Simulation summary

| Compound | Symmetry | Case | Theory | Remark | Result |
|---|---|---|---|---|---|
| C15 ThOs2 | - | neutral V_Os, 24-atom host supercell | HSE06 | - | DOS near EF (about ±0.4 eV) 0.726 states/eV per atom |
| Ba4LiAg3Cu4As8 | I-42m | - | r²SCAN | - | DOS near EF (about ±0.4 eV) 0.380 states/eV per atom; mixing enthalpy with respect to P4/nmm BaAgCuAs2 and P4/nmm BaLiCuAs2 -6.258 meV atom⁻¹ |
| TiPt6Zn | P4/mmm, No. 123 | - | GGA-PBEsol | - | DOS near EF (about ±0.4 eV) 0.578 states/eV per atom |
| Mn2Ge | P63/mmc, No. 194 | Zn_Ge, 1 in every 12 substituted | r²SCAN | - | DOS near EF (about ±0.4 eV) 0.609 states/eV per atom; spin polarisation near the Fermi level -28.75 %; total spin magnetic moment of the cell 77.94 μB; maximum site-projected spin moment 3.479 μB |
| Nb4VRu | P4/mmm | Pd substituting for Ru, 1 in 4 | HSE06 | - | DOS near EF (about ±0.4 eV) 0.739 states/eV per atom |
| ruthenium(III) iodide | P63/mcm, No. 193 | neutral O_i, 24-atom host supercell | GAM | doubtful: the cells may differ in a second way, such as a distortion that only some of them made, so their differences needn't come from the stated change | DOS near EF (about ±0.4 eV) 0.676 states/eV per atom |
| Ba2Au5SbAs2 | P-4m2, No. 115 | - | MS0 | doubtful | DOS near EF (about ±0.4 eV) 0.309 states/eV per atom |
| TiV2Mn | Immm, No. 71 | neutral Ti_V, 36-atom host supercell | r²SCAN | - | DOS near EF (about ±0.4 eV) 0.983 states/eV per atom |
| TaNb2MoCo8 | Cm, No. 8 | neutral V_Co (site 1 of 4), 36-atom host supercell | HSE06 | - | DOS near EF (about ±0.4 eV) 0.496 states/eV per atom; spin polarisation near the Fermi level 13.38 % |
| TaMo3Se8 | P-6m2, No. 187 | - | LDA | - | DOS near EF (about ±0.4 eV) 0.219 states/eV per atom |
| Zr6AlGaSe2 | Amm2 | - | HSE12s | - | DOS near EF (about ±0.4 eV) 0.471 states/eV per atom; mixing enthalpy with respect to Cmcm Zr3AlSe and Cmcm Zr3GaSe 0.189 meV atom⁻¹ |
| Pd4Si | Fdd2, No. 43 | Sn_Si, 1 in every 6 substituted | optB88-vdW | - | DOS near EF (about ±0.4 eV) 0.486 states/eV per atom |
| Hf2NbC3 | P-3m1 | - | LDA | - | DOS near EF (about ±0.4 eV) 0.258 states/eV per atom |
| Ni2AuSn2 | P3m1 | neutral Au vacancy, 30-atom cell | r²SCAN+rVV10 | - | DOS near EF (about ±0.4 eV) 0.397 states/eV per atom |
| Re4Al11 | P-1, No. 2 | neutral C_i, 30-atom host supercell | HSE06 | - | DOS near EF (about ±0.4 eV) 0.196 states/eV per atom |
| Y4Si3 | I-43d | - | HSE06 | doubtful: the average over energy may be far from the value at the Fermi level itself, and can even change the other way | DOS near EF (about ±0.4 eV) 0.339 states/eV per atom |